DFT results

DFT (PBEsol) run on Ba3Sr2SnS6 [C2] finished: static dielectric constant ε0 = 24.6